Relaxed structures from a DFT study of Mo at the coincidence interface of Rh(111) with N-terminated WC-type TaN(0001)

They can include metastable forms and reference structures, such as a clean host or a free molecule. Learned potentials proposed many of the starting structures, and made any amorphous part.

A periodic cell (MoN52Rh95Ta39), relaxed in r2SCAN with the first 42 atoms held:
187
Lattice="10.7495 0 0 -5.3747 9.3093 0 -5.3747 3.1031 22.7178" pbc="T T T"
Ta 5.364 3.093 19.242
Ta -2.479 3.802 19.221
Ta 3.282 5.258 19.212
Ta -4.564 5.951 19.209
Ta -1.654 6.655 19.212
Ta 1.223 7.398 19.221
Ta -6.622 8.13 19.209
Ta -3.706 8.823 19.209
Ta -0.821 9.541 19.242
Ta -8.687 10.27 19.242
Ta -5.771 10.991 19.212
Ta -2.888 11.704 19.221
Ta 0.41 4.532 19.253
N -2.947 5.473 20.343
N 2.905 6.968 20.343
N -4.964 7.635 20.312
N -4.101 10.463 20.343
N -0.821 3.292 20.441
N 2.099 4.085 20.441
N -5.826 4.811 20.35
N -0.047 6.218 20.441
N -2.087 8.3 20.35
N 0.832 9.041 20.45
N -6.979 9.793 20.35
N -1.27 11.221 20.45
N -9.081 11.952 20.45
Rh 0.444 7.637 22.11
Rh -7.671 12.317 22.11
Rh -2.291 12.259 22.11
Rh 1.814 5.198 22.228
Rh -6.22 5.251 22.236
Rh -3.533 5.37 22.234
Rh -0.868 5.414 22.228
Rh -7.641 7.527 22.234
Rh -2.272 7.739 22.236
Rh -9.038 9.901 22.182
Rh -6.401 9.914 22.236
Rh -3.719 10.006 22.234
Rh -0.965 10.03 22.182
Rh -10.265 12.283 22.182
Rh -5.089 12.293 22.228
Rh -4.964 7.635 22.28
Rh 0.447 1.413 1.688
Rh 3.119 1.433 1.677
Rh 5.786 1.417 1.691
Rh 8.493 1.401 1.684
Rh -0.921 3.731 1.7
Rh 7.134 3.72 1.673
Rh 1.762 3.763 1.702
Rh 4.443 3.77 1.683
Rh -2.293 6.041 1.686
Rh 0.396 6.07 1.706
Rh 3.082 6.103 1.692
Rh 5.769 6.061 1.656
Rh -3.602 8.392 1.655
Rh -0.952 8.39 1.683
Rh 1.732 8.41 1.677
Rh 4.44 8.417 1.657
Rh 5.798 2.964 3.847
Rh -2.277 7.61 3.842
Rh -0.933 0.629 3.867
Rh 1.759 0.628 3.874
Rh 4.442 0.639 3.869
Rh 7.124 0.634 3.869
Rh -2.28 2.956 3.875
Rh 0.406 2.958 3.864
Rh 3.107 2.955 3.878
Rh -3.622 5.287 3.867
Rh -0.937 5.287 3.884
Rh 1.761 5.29 3.888
Rh 4.452 5.284 3.867
Rh -4.958 7.615 3.86
Rh 0.41 7.623 3.88
Rh 3.105 7.62 3.874
Rh -0.928 2.181 6.064
Rh 1.772 2.17 6.077
Rh 4.432 2.165 6.101
Rh 7.121 2.179 6.089
Rh -2.279 4.494 6.075
Rh 0.416 4.5 6.068
Rh 3.096 4.503 6.064
Rh 5.777 4.492 6.07
Rh -3.615 6.822 6.051
Rh -0.93 6.832 6.063
Rh 1.75 6.84 6.076
Rh 4.443 6.835 6.054
Rh -4.95 9.159 6.055
Rh -2.265 9.162 6.08
Rh 0.414 9.162 6.087
Rh 3.1 9.177 6.075
Rh 0.403 1.384 8.245
Rh 3.123 6.018 8.244
Rh -2.256 6.086 8.239
Rh 5.793 6.053 8.234
Rh -3.602 8.404 8.246
Rh 4.442 8.375 8.233
Mo 3.094 1.381 8.316
Rh 5.764 1.393 8.264
Rh 8.446 1.411 8.275
Rh -0.95 3.743 8.255
Rh 1.762 3.662 8.267
Rh 4.432 3.679 8.28
Rh 7.117 3.74 8.276
Rh 0.463 6.059 8.259
Rh -0.911 8.403 8.27
Rh 1.772 8.378 8.279
Rh 0.287 2.93 10.421
Rh 1.84 5.132 10.438
Rh 4.507 5.235 10.418
Rh -3.563 5.352 10.414
Rh -0.853 5.359 10.394
Rh 3.133 7.519 10.418
Rh -4.968 7.597 10.377
Rh -2.247 7.657 10.438
Rh -6.389 9.902 10.412
Rh -3.723 9.906 10.441
Rh 3.091 2.86 10.494
Rh -2.295 3.046 10.537
Rh 5.831 2.952 10.502
Rh -0.937 9.942 10.451
Rh 1.735 9.886 10.492
Rh 0.505 7.549 10.55
N 4.114 1.93 12.19
N 7.036 2.638 12.2
N -0.829 3.294 12.224
N -0.056 6.248 12.216
N 0.819 9.067 12.205
N 2.07 4.128 12.25
N 4.931 4.838 12.309
N -2.96 5.484 12.309
N 2.904 6.981 12.316
N -4.969 7.645 12.347
N -2.094 8.341 12.292
N -6.974 9.79 12.303
N -4.095 10.495 12.308
Ta 2.487 2.422 13.43
Ta 5.362 3.107 13.414
Ta -2.483 3.81 13.429
Ta 0.393 4.55 13.406
Ta 3.277 5.271 13.441
Ta -1.664 6.675 13.435
Ta 1.215 7.418 13.433
Ta -3.71 8.84 13.445
Ta -0.825 9.561 13.418
Ta 2.063 10.277 13.415
Ta -5.77 11.003 13.443
Ta -4.562 5.965 13.456
Ta -6.629 8.143 13.454
N -3.727 2.623 14.904
N -0.826 3.348 14.916
N 2.056 4.075 14.921
N 4.951 4.77 14.93
N -2.901 5.477 14.932
N -0.015 6.208 14.913
N 2.87 6.94 14.935
N -4.966 7.646 14.943
N -2.065 8.362 14.924
N 0.814 9.082 14.908
N -7.038 9.801 14.929
N -4.122 10.522 14.93
N -1.239 11.232 14.902
Ta 2.481 2.397 16.327
Ta 5.37 3.105 16.328
Ta -2.485 3.817 16.327
Ta 0.407 4.54 16.329
Ta 3.295 5.259 16.329
Ta -4.555 5.965 16.33
Ta -1.659 6.681 16.326
Ta 1.228 7.406 16.328
Ta -6.624 8.126 16.33
Ta -3.719 8.838 16.328
Ta -0.83 9.554 16.328
Ta 2.059 10.269 16.329
Ta -5.787 10.989 16.328
N -0.821 3.343 17.741
N 2.058 4.068 17.741
N 4.95 4.768 17.73
N -2.901 5.471 17.722
N -0.01 6.199 17.741
N 2.873 6.936 17.723
N -4.965 7.64 17.716
N -2.061 8.353 17.729
N -7.036 9.798 17.73
N -4.119 10.513 17.723
N -3.725 2.619 17.752
N 0.816 9.075 17.751
N -1.238 11.224 17.751

A periodic cell (MoN52Rh95Ta39), relaxed in r2SCAN with the first 42 atoms held:
187
Lattice="10.7495 0 0 -5.3747 9.3093 0 -5.3747 3.1031 22.7178" pbc="T T T"
Ta 5.364 3.093 19.242
Ta -2.479 3.802 19.221
Ta 3.282 5.258 19.212
Ta -4.564 5.951 19.209
Ta -1.654 6.655 19.212
Ta 1.223 7.398 19.221
Ta -6.622 8.13 19.209
Ta -3.706 8.823 19.209
Ta -0.821 9.541 19.242
Ta -8.687 10.27 19.242
Ta -5.771 10.991 19.212
Ta -2.888 11.704 19.221
Ta 0.41 4.532 19.253
N -2.947 5.473 20.343
N 2.905 6.968 20.343
N -4.964 7.635 20.312
N -4.101 10.463 20.343
N -0.821 3.292 20.441
N 2.099 4.085 20.441
N -5.826 4.811 20.35
N -0.047 6.218 20.441
N -2.087 8.3 20.35
N 0.832 9.041 20.45
N -6.979 9.793 20.35
N -1.27 11.221 20.45
N -9.081 11.952 20.45
Rh 0.444 7.637 22.11
Rh -7.671 12.317 22.11
Rh -2.291 12.259 22.11
Rh 1.814 5.198 22.228
Rh -6.22 5.251 22.236
Rh -3.533 5.37 22.234
Rh -0.868 5.414 22.228
Rh -7.641 7.527 22.234
Rh -2.272 7.739 22.236
Rh -9.038 9.901 22.182
Rh -6.401 9.914 22.236
Rh -3.719 10.006 22.234
Rh -0.965 10.03 22.182
Rh -10.265 12.283 22.182
Rh -5.089 12.293 22.228
Rh -4.964 7.635 22.28
Rh 0.445 1.427 1.689
Rh 3.117 1.443 1.672
Rh 5.785 1.428 1.704
Rh 8.492 1.414 1.682
Rh -0.922 3.742 1.704
Rh 7.131 3.73 1.673
Rh 1.76 3.773 1.704
Rh 4.443 3.779 1.682
Rh -2.296 6.052 1.689
Rh 0.392 6.078 1.703
Rh 3.08 6.113 1.689
Rh 5.769 6.072 1.654
Rh -3.604 8.402 1.655
Rh -0.955 8.399 1.683
Rh 1.73 8.42 1.673
Rh 4.439 8.428 1.655
Rh -0.938 0.646 3.861
Rh 1.753 0.646 3.869
Rh 7.123 0.65 3.861
Rh 4.441 0.658 3.862
Rh -2.283 2.976 3.875
Rh 0.412 2.973 3.884
Rh 3.103 2.976 3.875
Rh 5.789 2.977 3.862
Rh -3.626 5.31 3.869
Rh -0.94 5.308 3.884
Rh 1.758 5.312 3.883
Rh 4.448 5.306 3.861
Rh -4.964 7.634 3.856
Rh -2.28 7.64 3.862
Rh 0.41 7.64 3.875
Rh 3.103 7.636 3.868
Rh 5.774 4.508 6.045
Rh -3.624 6.85 6.05
Rh 4.435 6.865 6.049
Rh -4.958 9.188 6.049
Rh -2.254 9.19 6.045
Rh 3.082 9.205 6.044
Rh -0.937 2.203 6.063
Rh 1.763 2.2 6.072
Rh 4.442 2.198 6.09
Rh 7.121 2.205 6.09
Rh -2.288 4.523 6.073
Rh 0.409 4.531 6.063
Rh 3.098 4.529 6.063
Rh -0.933 6.86 6.063
Rh 1.751 6.87 6.072
Rh 0.413 9.191 6.09
Rh 0.368 1.431 8.237
Rh 3.114 6.046 8.236
Rh -2.255 6.117 8.236
Rh 3.082 1.408 8.28
Rh 5.784 1.428 8.272
Rh 8.442 1.439 8.272
Rh 1.748 3.714 8.257
Rh 4.445 3.725 8.273
Rh -0.968 3.78 8.257
Rh 7.117 3.778 8.279
Rh 0.447 6.1 8.257
Rh 5.792 6.1 8.252
Rh -3.64 8.409 8.253
Rh -0.911 8.43 8.273
Rh 1.777 8.409 8.277
Rh 4.45 8.394 8.252
Rh 0.286 2.981 10.406
Rh 1.812 5.2 10.403
Rh 4.51 5.269 10.424
Rh -3.57 5.407 10.427
Rh -0.873 5.411 10.405
Rh 3.157 7.539 10.428
Mo -4.966 7.634 10.35
Rh -2.281 7.713 10.425
Rh -6.378 9.919 10.424
Rh -3.737 9.956 10.428
Rh 5.824 2.981 10.485
Rh 1.733 9.923 10.485
Rh -0.959 9.996 10.485
Rh 3.019 2.92 10.562
Rh -2.295 3.075 10.562
Rh 0.499 7.597 10.561
N 4.121 1.916 12.194
N 7.04 2.625 12.194
N -0.83 3.277 12.215
N 2.117 4.085 12.215
N -0.056 6.233 12.215
N 0.819 9.053 12.194
N 4.939 4.818 12.305
N -2.95 5.478 12.318
N 2.909 6.969 12.318
N -4.965 7.635 12.326
N -2.102 8.311 12.305
N -6.98 9.776 12.306
N -4.103 10.459 12.318
Ta 2.49 2.398 13.432
Ta 5.369 3.096 13.414
Ta -2.478 3.798 13.432
Ta 0.41 4.532 13.387
Ta 3.282 5.26 13.442
Ta -1.656 6.654 13.442
Ta 1.219 7.4 13.432
Ta -0.826 9.544 13.414
Ta 2.063 10.264 13.414
Ta -5.769 10.99 13.443
Ta -4.564 5.948 13.461
Ta -6.626 8.132 13.462
Ta -3.703 8.825 13.461
N -3.724 2.613 14.903
N -0.819 3.337 14.912
N 2.059 4.065 14.912
N 4.955 4.762 14.929
N -2.899 5.464 14.933
N -0.01 6.194 14.912
N 2.872 6.932 14.934
N -4.965 7.635 14.943
N -2.062 8.353 14.929
N 0.816 9.072 14.903
N -7.038 9.79 14.929
N -4.117 10.51 14.934
N -1.236 11.22 14.903
Ta 2.483 2.389 16.328
Ta 5.372 3.097 16.328
Ta -2.482 3.808 16.327
Ta 0.41 4.532 16.324
Ta 3.297 5.252 16.328
Ta -4.553 5.957 16.331
Ta -1.657 6.672 16.328
Ta 1.229 7.399 16.327
Ta -6.623 8.118 16.332
Ta -3.717 8.83 16.331
Ta -0.828 9.547 16.328
Ta 2.061 10.262 16.328
Ta -5.785 10.981 16.329
N -0.819 3.338 17.74
N 2.059 4.064 17.74
N 4.95 4.762 17.729
N -2.899 5.465 17.723
N -0.008 6.193 17.74
N 2.874 6.931 17.723
N -4.964 7.635 17.718
N -2.059 8.348 17.729
N -7.035 9.794 17.73
N -4.118 10.509 17.723
N -3.724 2.615 17.751
N 0.817 9.07 17.751
N -1.237 11.22 17.751

A slab (MoN52Rh95Ta39), relaxed in r2SCAN with the first 42 atoms held:
187
Lattice="10.7495 0 0 -5.3747 9.3093 0 0 0 33.78" pbc="T T F"
Ta 4.554 0.231 13.391
Ta 7.436 0.96 13.391
Ta -0.397 1.681 13.361
Ta 2.486 2.393 13.37
Ta 5.363 3.092 13.391
Ta 8.27 3.801 13.37
Ta 0.41 4.53 13.402
Ta 3.281 5.257 13.361
Ta 6.184 5.95 13.358
Ta -1.655 6.654 13.361
Ta 1.222 7.397 13.37
Ta 4.126 8.129 13.358
Ta -3.707 8.822 13.358
N 9.144 0.483 14.499
N 1.273 1.152 14.492
N 4.922 4.809 14.499
N -2.947 5.472 14.492
N 2.904 6.967 14.492
N 5.784 7.633 14.461
N -2.088 8.299 14.499
N 4.104 1.91 14.599
N 7.043 2.641 14.599
N -0.821 3.291 14.59
N 2.099 4.084 14.59
N -0.048 6.216 14.59
N 0.832 9.04 14.599
Rh 7.085 0.591 16.331
Rh 4.41 0.719 16.331
Rh 3.083 2.949 16.259
Rh 5.859 2.972 16.331
Rh 8.452 3.007 16.259
Rh 0.443 7.636 16.259
Rh 9.723 0.604 16.385
Rh 1.655 0.696 16.383
Rh 0.285 2.982 16.377
Rh 1.813 5.197 16.377
Rh 4.528 5.25 16.385
Rh -0.869 5.412 16.377
Rh 7.215 5.369 16.383
Rh 3.107 7.526 16.383
Rh 5.784 7.633 16.429
Rh -2.273 7.738 16.385
N 9.09 0.481 6.507
N 1.235 1.196 6.505
N 4.129 1.912 6.512
N 7.023 2.629 6.512
N -0.832 3.346 6.511
N 2.061 4.06 6.511
N 4.956 4.776 6.507
N -2.9 5.493 6.505
N -0.005 6.209 6.511
N 2.889 6.925 6.505
N 5.783 7.641 6.499
N -2.072 8.358 6.507
N 0.822 9.074 6.512
Ta 4.544 0.234 7.523
Ta 7.437 0.954 7.523
Ta -0.419 1.67 7.517
Ta 2.474 2.383 7.52
Ta 5.368 3.099 7.523
Ta 8.264 3.819 7.52
Ta 0.408 4.532 7.526
Ta 3.301 5.247 7.517
Ta 6.196 5.965 7.511
Ta -1.657 6.68 7.517
Ta 1.237 7.396 7.52
Ta 4.129 8.114 7.511
Ta -3.725 8.829 7.511
N 9.09 0.477 9.094
N 1.241 1.191 9.093
N 4.134 1.903 9.101
N 7.023 2.618 9.101
N -0.828 3.338 9.1
N 2.061 4.053 9.1
N 4.954 4.764 9.094
N -2.897 5.48 9.093
N -0.003 6.197 9.1
N 2.886 6.918 9.093
N 5.785 7.633 9.087
N -2.065 8.348 9.094
N 0.822 9.067 9.101
Ta 4.545 0.234 10.485
Ta 7.437 0.95 10.485
Ta -0.413 1.668 10.476
Ta 2.48 2.384 10.48
Ta 5.371 3.097 10.485
Ta 8.266 3.811 10.48
Ta 0.41 4.53 10.49
Ta 3.3 5.248 10.476
Ta 6.196 5.959 10.469
Ta -1.658 6.674 10.476
Ta 1.233 7.396 10.48
Ta 4.128 8.114 10.469
Ta -3.721 8.827 10.469
N 9.09 0.48 11.883
N 1.254 1.194 11.875
N 4.136 1.909 11.909
N 7.026 2.614 11.909
N -0.822 3.335 11.899
N 2.06 4.061 11.899
N 4.952 4.764 11.883
N -2.901 5.467 11.876
N -0.01 6.194 11.899
N 2.876 6.93 11.876
N 5.784 7.633 11.864
N -2.064 8.347 11.883
N 0.817 9.068 11.909
Rh -0.957 2.2 18.55
Rh 1.728 2.212 18.54
Rh 4.44 2.22 18.527
Rh 7.142 2.202 18.527
Rh -2.256 4.552 18.546
Rh 1.76 6.833 18.544
Rh 0.401 9.176 18.529
Rh 0.411 4.532 18.566
Rh 3.114 4.514 18.556
Rh 5.816 4.529 18.559
Rh 4.452 6.844 18.569
Rh -3.613 6.879 18.57
Rh -0.927 6.884 18.554
Rh -4.983 9.185 18.574
Rh -2.29 9.215 18.555
Rh 3.081 9.16 18.555
Rh 0.405 1.432 20.746
Rh 3.111 1.435 20.721
Rh 5.787 1.43 20.739
Rh 8.457 1.442 20.715
Rh 1.752 3.748 20.738
Rh 4.44 3.749 20.741
Rh -0.937 3.76 20.738
Rh 7.127 3.756 20.747
Rh -2.273 6.09 20.744
Rh 0.418 6.086 20.736
Rh 3.101 6.08 20.744
Rh 5.789 6.071 20.735
Rh -0.926 8.417 20.736
Rh 1.757 8.417 20.742
Rh -3.618 8.419 20.757
Rh 4.438 8.415 20.757
Rh 4.437 0.659 22.949
Rh 7.133 0.655 22.949
Rh 0.414 2.983 22.95
Rh 8.479 2.977 22.95
Rh 4.445 5.315 22.95
Rh -2.278 7.638 22.945
Rh 3.099 7.637 22.945
Rh 1.745 0.654 22.952
Rh 9.829 0.65 22.952
Rh 3.099 2.983 22.95
Rh 5.79 2.983 22.952
Rh -0.934 5.307 22.956
Rh 1.757 5.308 22.957
Rh 7.132 5.313 22.953
Rh 0.409 7.641 22.95
Rh 5.787 7.65 22.955
Rh -0.918 2.184 25.125
Rh 1.744 2.186 25.127
Rh 4.438 2.207 25.13
Rh 7.135 2.203 25.13
Rh -2.279 4.532 25.125
Rh 0.411 4.53 25.126
Rh 3.102 4.535 25.125
Rh 5.786 4.54 25.13
Rh -3.634 6.886 25.127
Rh -0.94 6.867 25.124
Rh 1.757 6.867 25.124
Rh 4.453 6.886 25.123
Rh -2.304 9.193 25.124
Rh 0.409 9.194 25.124
Rh 3.124 9.191 25.124
Mo -4.964 9.193 25.21
Rh 0.413 1.423 27.299
Rh 3.095 1.43 27.288
Rh 5.789 1.428 27.272
Rh 8.482 1.431 27.288
Rh -0.933 3.77 27.274
Rh 1.76 3.769 27.274
Rh 4.44 3.763 27.271
Rh 7.139 3.763 27.273
Rh -2.268 6.082 27.273
Rh 0.415 6.087 27.27
Rh 3.096 6.081 27.273
Rh 5.788 6.094 27.287
Rh -3.626 8.418 27.299
Rh -0.92 8.413 27.272
Rh 1.75 8.412 27.272
Rh 4.454 8.42 27.299

A slab (MoN52Rh96Ta39), relaxed in r2SCAN with the first 42 atoms held:
188
Lattice="10.7495 0 0 -5.3747 9.3093 0 0 0 33.78" pbc="T T F"
Ta 4.554 0.231 13.391
Ta 7.436 0.96 13.391
Ta -0.397 1.681 13.361
Ta 2.486 2.393 13.37
Ta 5.363 3.092 13.391
Ta 8.27 3.801 13.37
Ta 0.41 4.53 13.402
Ta 3.281 5.257 13.361
Ta 6.184 5.95 13.358
Ta -1.655 6.654 13.361
Ta 1.222 7.397 13.37
Ta 4.126 8.129 13.358
Ta -3.707 8.822 13.358
N 9.144 0.483 14.499
N 1.273 1.152 14.492
N 4.922 4.809 14.499
N -2.947 5.472 14.492
N 2.904 6.967 14.492
N 5.784 7.633 14.461
N -2.088 8.299 14.499
N 4.104 1.91 14.599
N 7.043 2.641 14.599
N -0.821 3.291 14.59
N 2.099 4.084 14.59
N -0.048 6.216 14.59
N 0.832 9.04 14.599
Rh 7.085 0.591 16.331
Rh 4.41 0.719 16.331
Rh 3.083 2.949 16.259
Rh 5.859 2.972 16.331
Rh 8.452 3.007 16.259
Rh 0.443 7.636 16.259
Rh 9.723 0.604 16.385
Rh 1.655 0.696 16.383
Rh 0.285 2.982 16.377
Rh 1.813 5.197 16.377
Rh 4.528 5.25 16.385
Rh -0.869 5.412 16.377
Rh 7.215 5.369 16.383
Rh 3.107 7.526 16.383
Rh 5.784 7.633 16.429
Rh -2.273 7.738 16.385
Mo 2.895 0.714 5.548
N 1.241 1.184 6.349
N -2.061 8.356 6.348
N 4.127 1.909 6.353
N 9.104 0.452 6.473
N 7.004 2.61 6.493
N -0.808 3.327 6.492
N 2.06 4.055 6.499
N 4.934 4.771 6.472
N -2.898 5.511 6.484
N 0.017 6.226 6.477
N 2.894 6.92 6.471
N 5.792 7.633 6.49
N 0.826 9.072 6.502
Ta 7.45 0.984 7.499
Ta 8.269 3.818 7.497
Ta 0.379 4.522 7.505
Ta 3.305 5.229 7.463
Ta 6.22 5.939 7.486
Ta -1.648 6.67 7.549
Ta 1.227 7.402 7.465
Ta 4.148 8.121 7.459
Ta 4.592 0.233 7.635
Ta -0.422 1.665 7.552
Ta 2.456 2.424 7.632
Ta 5.373 3.106 7.557
Ta -3.746 8.789 7.626
N 9.097 0.503 9.085
N 1.253 1.184 9.075
N 4.121 1.896 9.082
N 7.015 2.625 9.103
N -0.828 3.328 9.102
N 2.059 4.045 9.115
N 4.974 4.747 9.084
N -2.886 5.486 9.095
N -0.029 6.19 9.09
N 2.886 6.919 9.073
N 5.792 7.637 9.102
N -2.069 8.363 9.075
N 0.816 9.074 9.116
Ta 4.549 0.233 10.498
Ta 7.439 0.952 10.48
Ta -0.413 1.669 10.474
Ta 2.479 2.388 10.493
Ta 5.372 3.096 10.482
Ta 8.266 3.811 10.475
Ta 0.408 4.531 10.486
Ta 3.303 5.251 10.463
Ta 6.197 5.957 10.464
Ta -1.659 6.674 10.473
Ta 1.234 7.393 10.467
Ta 4.125 8.115 10.456
Ta -3.724 8.825 10.482
N 9.092 0.477 11.879
N 1.254 1.194 11.88
N 4.136 1.909 11.914
N 7.026 2.613 11.907
N -0.821 3.337 11.897
N 2.061 4.068 11.897
N 4.949 4.764 11.879
N -2.903 5.467 11.873
N -0.008 6.197 11.895
N 2.876 6.929 11.867
N 5.777 7.629 11.863
N -2.064 8.347 11.887
N 0.823 9.065 11.908
Rh 1.729 2.212 18.543
Rh 4.439 2.219 18.527
Rh 7.143 2.201 18.527
Rh -2.257 4.551 18.544
Rh 1.761 6.834 18.543
Rh 0.401 9.177 18.527
Rh -0.958 2.199 18.553
Rh 0.411 4.532 18.564
Rh 3.116 4.514 18.553
Rh 5.816 4.53 18.559
Rh 4.453 6.844 18.572
Rh -3.614 6.877 18.572
Rh -0.926 6.884 18.553
Rh -4.983 9.184 18.572
Rh -2.289 9.215 18.558
Rh 3.081 9.162 18.558
Rh 0.406 1.434 20.742
Rh 3.101 1.43 20.74
Rh 5.786 1.43 20.732
Rh 8.467 1.436 20.734
Rh 4.441 3.749 20.734
Rh -0.937 3.763 20.735
Rh 1.752 3.752 20.735
Rh 7.128 3.755 20.74
Rh -2.271 6.088 20.742
Rh 0.418 6.085 20.735
Rh 3.099 6.079 20.742
Rh -0.924 8.415 20.734
Rh 1.754 8.415 20.74
Rh 5.789 6.08 20.753
Rh -3.617 8.417 20.753
Rh 4.437 8.414 20.753
Rh 1.755 0.659 22.947
Rh 4.442 0.658 22.944
Rh 7.129 0.654 22.944
Rh 9.819 0.656 22.945
Rh 3.101 2.987 22.945
Rh 5.789 2.983 22.944
Rh 8.477 2.981 22.945
Rh 4.442 5.312 22.945
Rh 7.134 5.31 22.947
Rh -2.275 7.637 22.945
Rh 0.409 7.637 22.945
Rh 3.097 7.636 22.946
Rh 5.787 7.638 22.949
Rh 0.414 2.985 22.951
Rh -0.93 5.309 22.951
Rh 1.754 5.31 22.951
Rh -0.933 2.207 25.126
Rh 1.757 2.21 25.127
Rh 4.443 2.209 25.125
Rh 7.129 2.206 25.125
Rh -2.277 4.532 25.126
Rh 0.411 4.536 25.128
Rh 3.099 4.536 25.126
Rh 5.786 4.534 25.124
Rh -3.619 6.861 25.125
Rh -0.934 6.864 25.126
Rh 1.752 6.864 25.126
Rh 4.44 6.863 25.125
Rh -4.963 9.192 25.126
Rh -2.275 9.191 25.125
Rh 0.409 9.191 25.125
Rh 3.097 9.191 25.124
Rh 0.414 1.433 27.279
Rh 3.101 1.433 27.278
Rh 5.789 1.433 27.278
Rh 8.477 1.433 27.277
Rh -0.929 3.761 27.28
Rh 1.757 3.76 27.28
Rh 4.445 3.76 27.277
Rh 7.134 3.761 27.278
Rh -2.273 6.088 27.278
Rh 0.415 6.087 27.28
Rh 3.103 6.087 27.278
Rh 5.79 6.088 27.277
Rh -3.617 8.414 27.277
Rh -0.928 8.414 27.277
Rh 1.759 8.413 27.278
Rh 4.447 8.414 27.277
